Compound	Case	Method	Remark	Quadrupole coupling C_Q of ¹⁷O [MHz]	Field-gradient asymmetry η
low-density non-crystalline InGaZnO$_{4}$ (mass density 5.24 g/cm³)	O atom (bonded to 1 In and 3 Zn at 2.05 to 2.07 Å), non-defective cell, melt-quench realization 1	r2SCAN	such values missed their lab check; a learned potential made the glass	2.63	0.54